ordered Ta₀.₅Nb₀.₅As (Imm2), -2.4% biaxial strain in the (001) plane
functional: PET-OMat-S (machine-learned potential)
cell volume per atom: 17.3 Å3/atom

VMgF₆ (R3̄)
functional: DFT-PBEsol
electronic density of states near the Fermi level (within about 0.2 eV): 0.923 states/eV per atom
spin polarisation in the vicinity of the Fermi level: 100 %
maximum spin magnetic moment on a single atom: 0.964 Bohr magnetons